DFT results

Task: estimate the PBEsol on rescaled r2SCAN geometries result for a freestanding 2.25-nm-thick (100)-oriented thin film of cubic HfN in Fm-3m, No. 225 (thickness of 10 atomic planes) (remark: not checked against measurements).
Answer: excess energy over the bulk crystal (0 K) 0.108 eV/atom and excess energy per nominal surface area (0 K) 1.72 J/m²

Task: estimate the DD-PBE0 on HSE06 geometries result for Co_La in A-type La2O3 (charge -2, spin 1, about C1 symmetry, nucleus: O with 1 Co at 2.29 Å and 5 La at 2.54 to 2.84 Å, 2.29 Å from the atom with the most spin).
Answer: isotropic ¹⁷O hyperfine coupling a -12.4 MHz, axial ¹⁷O hyperfine coupling b (A∥ = a + 2b) -3.25 MHz, quadrupole coupling eQVzz/h of ¹⁷O -0.78 MHz and net spin on the atom (in its Voronoi cell) 0.028 electrons

Task: estimate the PBEsol (partly with r2SCAN force constants) + T-matrix and Boltzmann transport result for Cr on Ga's site in wurtzite GaN in P63mc (neutral, 3 unpaired electrons, 1e20 defects/cm³, 300 K, relaxation-time approximation) (remark: the same calculation in r2SCAN missed its lab check; leaves out scattering by the defect's spin or reorientation; from a small supercell, whose images affect the defect strongly; the force constants are rough; sensitive to a small gap between the defect's levels).
Answer: phonon frequency (below which 50% of the heat is carried) 4.1 THz and phonon mean free path (below which 50% of the heat is carried) 140 nm

Task: estimate the LAK on r2SCAN geometries result for a Ga atom (with a share of the trapped electrons; neighbours O at 1.82, 1.88 and 1.94 Å; nearest metal Zn at 2.45 Å; 1.28 Å from the defect) at an O vacancy (charge 0; the missing O was bonded to 1 In, 1 Ga and 2 Zn; nearest metals Ga at 1.3 Å, Zn at 1.8 Å, Zn at 1.9 Å, In at 2.4 Å and In at 3.3 Å) in a-InGaZnO (In:Ga:Zn = 2:3:1) (remark: such values missed their lab check; a learned potential made the glass).
Answer: quadrupole coupling C_Q of ⁷¹Ga 20.8 MHz and field-gradient asymmetry η 0.54

Q: What does r2SCAN+rVV10 give for an O atom (in C2CoO2; bonded to C; one of 2 alike) of the adsorbed product of the step O-H* + CoCp(CO)2 → O-Co(CO)2* + CpH on (0001)-oriented α-Al2O3 with its surface hydroxylated to 15.3 bridging OH per nm² (surface coverage 0.73 nm⁻²) (remark: the product may have lower forms)?
A: The bond length O-C is 1.15 Å and the height above the adsorbate-free surface's top heavy atom is 3.5 Å.

Q: What does r2SCAN on r2SCAN+rVV10 geometries give for the 6-cation-layer unsupported (101) slab of anatase TiO2 (space group I41/amd) (p(2×1), clean surfaces, 2 substitutional Sm at Ti sites with 1 O vacancy per 39 Å² cell, dopants in the middle of the film) (remark: not checked against measurements)?
A: The solution energy (taking up bixbyite Sm2O3 and giving off rutile TiO2) is 0.880 eV per Sm and the magnitude of the change on doping in the vacuum-level step is 0.33 eV.

Task: estimate the DFT (r2SCAN) result for an excess sulfur atom in a-Ti35Al15N50 (mean of the values at each cell's most stable position) (remark: a most stable site has a host atom moved to another place, and a lower one may have been missed; a learned potential made the glass).
Answer: distance from S to the nearest host atom 2.33 Å and coordination number of S 5.3

Task: estimate the DD-RSH-CAM result for K_i in orthorhombic ZnMgO2 in Pmc21, No. 26 (chemically ordered alloy).
Answer: distance from the K atom to its nearest neighbour, O (charge +1) 2.27 Å

Task: estimate the r2SCAN+rVV10 result for hydroxylated rutile SnO2(110) bearing 4.7 terminal and 4.7 bridging OH nm⁻², in which Br has replaced 7.0 OH nm⁻² (in-plane supercell area: 1.29 nm2) (remark: sensitive to the slab's thickness).
Answer: shift of the vacuum level from the unmodified surface (against the potential deep in the slab) 0.74 eV

Task: estimate the RPBE on r2SCAN+rVV10 geometries result for a ferroelectric Pca2_1 HfO2(001) film sandwiched between W(110) electrodes under short-circuit conditions (8 cation planes thick, bcc W strained to fit the film, abrupt single-domain model, polarization counted from cubic fluorite, with 1/2 O removed and 1/2 N added for each outermost cation at its top interface) (remark: not checked against measurements).
Answer: difference between the polarities in the two interfaces' mean electron barrier (polarized up minus down) -0.48 eV and energy difference between the polarities (polarized up minus down) 0.25 J/m²

Task: estimate the harmonic transition-state theory on r2SCAN+rVV10//rev-vdW-DF2 result for the reaction IrCl3* + Si* → IrCl2* + SiCl* on Ir(111) precovered with 7.8 Si per nm² (1.03 nm² cell) (remark: the same calculation in rev-vdW-DF2 missed its lab check on clean surfaces' barriers; the surface itself rearranges; a pose with a barely broken bond is lower; an adsorbed state may be short-lived; it may split as it lands; only an estimate, as no saddle converged; may be too fast, as any rise to the separated fragments isn't counted).
Answer: log10 of the forward rate constant in s⁻¹ (200 °C, per site at unit coverages) 12.9, log10 of the forward rate constant in s⁻¹ (300 °C, per site at unit coverages) 12.8 and log10 of the forward rate constant in s⁻¹ (400 °C, per site at unit coverages) 12.8

Task: estimate the optB88-vdW//rev-vdW-DF2 result for Al(CH3)3 on Ru(0001) with 9.8 preadsorbed O atoms per nm² (periodic surface cell of 1.02 square nanometres) (remark: the same calculation in rev-vdW-DF2 missed its lab check on clean surfaces; an adsorbed state may be short-lived).
Answer: adsorption energy (negative if bound) -1.39 eV and change in adsorption energy from the clean surface (positive if weaker) 0.35 eV

Task: estimate the RPBE//rev-vdW-DF2 result for the elementary step CH3CNHCH3* → CH3CNHCH2* + H* at the Co/Si-terminated (110) surface of CoSi2.
Answer: activation barrier from the adsorbed reactant 1.06 eV

Q: What does optB88-vdW//rev-vdW-DF2 give for SiH3CH3* on acac-precovered CoSi(100) (mixed Co–Si termination, 2.6 acac ligands/nm²) (1.56 nm² cell, acac: acetylacetonate) (remark: the same calculation in rev-vdW-DF2 missed its lab check on clean surfaces)?
A: The adsorption energy (negative if bound) is -0.47 eV.

Task: estimate the HSE06 on r2SCAN geometries result for an In atom (bonded to 6 O; 3.57 Å from the defect) at an O vacancy holding two H (charge 0; as two H on metals; the missing O was bonded to 3 In and 1 Ga; nearest metals In at 2.1 Å, Ga at 2.2 Å, In at 2.3 Å, In at 2.4 Å and In at 3.3 Å) in indium gallium oxide (amorphous, 3 In per 1 Ga) (remark: such values missed their lab check, which had only other elements; a learned potential made the glass).
Answer: quadrupole coupling C_Q of ¹¹⁵In 148 MHz

Q: What does HSE06 ΔSCF on r2SCAN+rVV10 geometries give for a surface In atom (bonded to 5 O, and to Cl of the adsorbate; 0.8 Å below the adsorbate-free surface's top heavy atom; one of 2 alike) beside reacted SiHCl3 (split into Cl2HSi (on O) and Cl (on In)) on adsorbate-free In2O3(111) in the bixbyite structure (surface coverage 0.56 nm⁻²) (remark: its lab check passed, but had no case like this; its calibration, in a metal, may not carry over; other products may be lower)?
A: The core-level In 3d5/2 binding energy (from the vacuum level of the adsorbate-free surface, calibrated to one measured line) is 449.34 eV.

Task: estimate the DFT (LDA) result for polar orthorhombic (Pca21) ZrO2 with La on 12.5% of the cation sites and W on 6.25% of the cation sites (stress-free, one quasi-random Zr26La4W2O64 cell, uniform polarization reversal with oxygen crossing the cation planes, through Pbcm) (remark: the same calculation in r2SCAN+rVV10 missed its lab check; real films switch at far lower fields).
Answer: intrinsic coercive field from the path's steepest slope (forward) 15.9 MV/cm and intrinsic coercive field from the path's steepest slope (backward) 17.4 MV/cm

Q: What does DFT (r2SCAN) give for AlN in F-43m (in tension along [100], other stresses relaxed)?
A: The strain energy (at 15% tensile strain) is 176.7 meV/atom, the strain energy (at 17.5% tensile strain) is 244.8 meV/atom and the strain energy (at 20% tensile strain) is 323.9 meV/atom.

Task: estimate the PBEsol ΔSCF on HSE06+D3(BJ) geometries result for an O atom (bonded to 3 Hf at 1.98 to 2.15 Å; 5.1 Å from the defect's centre; 3.3 Å into the amorphous HfO2 from the interface) at a Se vacancy with added 2 F (charge 0; 1.3 Å into the monolayer WSe2 from the interface) in a stack of a-HfO2/ML-WSe2 (remark: atoms' shifts narrowly missed their lab check; one small model of the interface).
Answer: core-level O 1s binding-energy shift (relative to the mean line inside the amorphous HfO2 without the defect) -0.04 eV, initial-state part of the O 1s shift (relative to the mean line inside the amorphous HfO2 without the defect) -0.11 eV and final-state (screening) part of the O 1s shift (relative to the mean line inside the amorphous HfO2 without the defect) 0.07 eV

Q: What does r2SCAN+rVV10 give for 4-atom Mn cluster on α-cristobalite SiO2(101) with 4.9 F per 100 Å² (adsorption only, no surface reaction) (remark: this method missed its lab check; rests on an intact structure that is metastable against reacting with the surface; the flat form isn't level)?
A: The energy of the heaped or upright form less the flat-lying form is 0.15 eV.

Task: estimate the DFT (r2SCAN) result for a freestanding 0.85-nm-thick (110)-oriented thin film of cubic AlOs in Pm-3m, No. 221 (thickness of 4 atomic planes).
Answer: density of states at the Fermi level 0.762 states/(eV atom)

Q: What does rev-vdW-DF2 give for an ordered monolayer of the phosphonic acid C6H2F5O3P (R-PO(OH)2 → RPO3H* + ½ H2, R = pentafluorophenyl) on uncoated TiN(100) substrate (packing density 3.2 molecules/nm², 2 per supercell)?
A: The mean number of bonds to the surface is 2 per molecule and the mean bond length from the molecule's O to the surface's Ti is 2.10 Å.

Task: estimate the DFT (r2SCAN) result for hexagonal SnCo in P6/mmm, No. 191 (CoSn structure, sheared on the (0001) plane in the [-12-10] direction, all other stresses zero) (remark: run without spin, though a magnetic state lies lower at the highest stress).
Answer: true shear stress (at 1.4% shear strain) 1.12 GPa, true shear stress (at 3.5% shear strain) 2.79 GPa, true shear stress (at 7% shear strain) 5.43 GPa, true shear stress (at 10.5% shear strain) 7.80 GPa, true shear stress (at 14% shear strain) 9.74 GPa and true shear stress (at 17.5% shear strain) 11.2 GPa

Q: What does DFT (r2SCAN) give for the Cu-for-Al substitution at the coincidence-type interphase boundary between (111)-oriented Al3Sc and (0001)-oriented Ru (0.87 nm² of interface per solute atom, supercell with 3:13 surface cells, rotation angle 16.1°, in-plane strains in Ru of 2.7% and 2.7%) (remark: this method missed its lab check; an idealized interface, with no sites tried inside the Ru; the conductor would break within itself first)?
A: The Rice-Wang change in the work of separation per solute atom (negative if embrittling) (solute on the Al3Sc fracture surface) is 0.34 eV and the change in the work of separation per area (solute on the Al3Sc fracture surface) is 0.06 J/m².

Q: What does B3LYP-D4/C-PCM give for water attack on cluster-modeled AlN (AlCl2(H2O)-NH2) with Al-N bond rupture in aqueous solution (hydrolysis pathway, in pure water, 3 extra water molecules treated explicitly) (remark: this method missed its lab check; the metal has fewer neighbors than in many solids, so may react far more easily than its film; the metal may hold too few waters; ωB97M-V's barriers on metals are below measured ones)?
A: The Gibbs energy rise at 25 °C (between the two points that set ωB97M-V's barrier) is 24.1 kJ/mol.

Q: What does LAK on r2SCAN geometries give for a Zn atom (bonded to 4 O; 3.82 Å from the defect) at an O vacancy holding one H (charge +1; as H on metal; the missing O was bonded to 3 In; nearest metals In at 2.1 Å, In at 2.2 Å, In at 2.6 Å, Ga at 2.7 Å and Ga at 3.2 Å) in a-InGaZnO (In:Ga:Zn = 2:1:3) (remark: such values missed their lab check; a learned potential made the glass)?
A: The quadrupole coupling C_Q of ⁶⁷Zn is -17.1 MHz.

Q: What does rev-vdW-DF2 give for MoO2Cl2/Mo3Si(110) (Si-terminated, Si precoverage 8.9 nm⁻²) (periodic surface cell of 1.35 square nanometres) (remark: this method missed its lab check on clean surfaces; an adsorbed state may be short-lived; it may split as it lands)?
A: The change in adsorption energy from the clean surface (positive if weaker) is 0.43 eV.

Task: estimate the hybrid DFT (HSE06) result for the hydrogen–oxygen-vacancy complex in the vicinity of the Si(001)–SiO2 interface (within non-crystalline SiO2, 0.5 Å from interface no. 1) (remark: one site in one model; this method missed its lab check).
Answer: isotropic Si-29 hyperfine coupling of the atom with the most spin (charge state 0) -540.7 MHz

Q: What does HISS give for O-vacancy defect near the interface between HfSiO4 and Si(001) (0.4 Å into the amorphous HfSiO4 from interface 1, the upper (001) face of Si against HfSiO4, total charge 0, reaction: the O vacancy + H2 → 2 H on its cations) (remark: one path at one site in one model; not checked against measurements)?
A: The forward barrier is 0.95 eV, the reverse barrier is 1.20 eV and the reaction energy (final less initial state) is -0.25 eV.

Task: estimate the B2GP-PLYP-D3(BJ)//ωB97X-D3(BJ) result for the gas-phase dissociative ionization e⁻ + NbF5(NHMe2) → NbF4(NHMe2)⁺ + F + 2 e⁻ (remark: not checked against measurements).
Answer: thermochemical threshold energy at 0 K 12.35 eV

Q: What does DFT (r2SCAN) give for an In atom (bonded to 6 O; 3.85 Å from the defect) at an O vacancy (charge 0; the missing O was bonded to 1 Ga and 3 Zn; nearest metals Zn at 1.6 Å, Ga at 1.7 Å, Zn at 2.3 Å, Zn at 2.5 Å and In at 3.2 Å) in a-InGaZnO (In:Ga:Zn = 3:2:1) (remark: not checked against measurements; a learned potential made the glass; with the core hole its sign may differ)?
A: The initial-state In 1s binding-energy shift (relative to its element's mean in the defect-free film) is 0.14 eV and the initial-state In 1s binding-energy shift (relative to the same atom without the defect) is 0.12 eV.

Q: What does HSE06 at r2SCAN's lattice give for O_i-Si_Ga in beta-Ga2O3 (charge -1, at a 4-fold site of Ga, C1 symmetry, local vibrational mode: the highest of 3) (remark: its lab check passed, but had no case like this; the structure may be metastable in r2SCAN)?
A: The harmonic wavenumber is 935 cm-1.